| Compound | Symmetry | Case | Functional | Remark | Result |
|---|---|---|---|---|---|
| amorphous Ga-Zn-O with Ga:Zn = 1:2 | - | O atom (bonded to 1 Ga and 3 Zn at 1.88 to 2.06 Å), non-defective cell, melt-quench realization 6 | LAK on r²SCAN geometries | such values missed their lab check; a learned potential made the glass | ¹⁷O quadrupolar coupling constant C_Q -1.89 MHz |
| amorphous In-Zn-O with In:Zn = 1:1 | - | O atom (bonded to 1 In and 3 Zn; to 1 In and 2 Zn without the defect; 3.17 Å from the defect) at an O vacancy (charge +2; the missing O was bonded to 1 In and 3 Zn; nearest metals In at 1.9 Å, Zn at 2.2 Å, Zn at 2.6 Å, Zn at 3.0 Å and Zn at 3.3 Å) | r2SCAN | such values missed their lab check; a learned potential made the glass; includes a lasting rearrangement of the glass; the sign means little, as η is near 1 | ¹⁷O quadrupolar coupling constant C_Q 2.42 MHz; asymmetry parameter η of the electric field gradient tensor 0.98 |
| am-In2O3 | - | O atom (bonded to 4 In; 3.68 Å from the defect) at an O vacancy (charge +2; the missing O was bonded to 3 In; nearest metals In at 2.1 Å, In at 2.2 Å, In at 2.4 Å, In at 2.8 Å and In at 3.3 Å) | LAK on r²SCAN geometries | such values missed their lab check; a learned potential made the glass | ¹⁷O quadrupolar coupling constant C_Q 1.22 MHz |
| pristine surface of amorphous Al2O3 | - | surface Al atom (bonded to 4 O; 2.4 Å below the adsorbate-free surface's top heavy atom) beside intact adsorbed BCl3, surface coverage 0.90 nm⁻² | r²SCAN ΔSCF on r²SCAN+rVV10 geometries | its lab check passed, but had no case like this; one small patch, and a learned potential made the glass; at best metastable, as a reacted form is lower; a bond of the surface opens | Al 2p3/2 BE shift from the substrate signal 0.21 eV; initial-state contribution to the Al 2p3/2 core-level shift relative to the substrate peak 0.13 eV; relaxation contribution to the Al 2p3/2 chemical shift with respect to the substrate peak 0.08 eV |
| diamond cubic Si | Fd-3m | Zn on Si's site next to interstitial Co, charge 0, spin 1/2, about Cs symmetry, nucleus: Co with 1 Zn at 2.40 Å and 9 Si at 2.46 to 2.84 Å, part of the defect and with the most spin | HSE06 | not checked against measurements; the ground state is unsure; may be spin-contaminated | ⁵⁹Co NQCC 14.3 MHz; ηQ 0.61 |
| gaseous SiF3(NMe2) | - | name: (dimethylamino)trifluorosilane | G0W0@ωB97X-D3(BJ)//ωB97X-D3(BJ) | - | electron binding energy of occupied level 13, numbered downward from the highest with degenerate levels taken together 19.7 eV |
| alpha-quartz silicon(IV) oxide | P3_221 | carbon-lithium pair (C_{O}–Li_{i}), N↑ − N↓ equivalent to 2 μB at q = +1 and 1 μB at q = 0, higher-lying local minimum at q = 0 | HSE06 + one-dimensional multiphonon theory | the pair isn't bound at some charges; such values missed their lab check badly, and real capture can be far faster | σp (direct multiphonon, 300 K, q = 0) 1.1e-21 cm²; σp (direct multiphonon, 150 K, q = 0) 5.6e-22 cm²; σp (direct multiphonon, 450 K, q = 0) 4e-21 cm²; hole trapping coefficient at 300 K via direct multiphonon emission, trap charge state 0 prior to capture 6.4e-15 cm³/s; thermal activation energy of σp near 300 K, hole capture by the defect in charge state 0 0.06 eV |
| β-ZrF4(100) plus one ZrF4 formula unit | - | ligand transfer F* + SiCl4 → Cl* + SiFCl3, which hands Cl to the added Zr atom (originally bonded to 6 F; already with 2 Cl in place of as many F), 1.54 nm² slab cell | HSE06-D3(BJ)//r²SCAN+rVV10 | r2SCAN+rVV10 missed its lab check on barriers; the product has a lower form | overall energy barrier, desorption included (largest energy rise from any state to any later state) 0.94 eV |